crystal & symmetry & theory & density of electronic states g(E) within roughly 0.2 eV on either side of the Fermi level [states/eV per atom] \\
\hline
PdF3 & R-3c & r2SCAN+SOC & 0.561 \\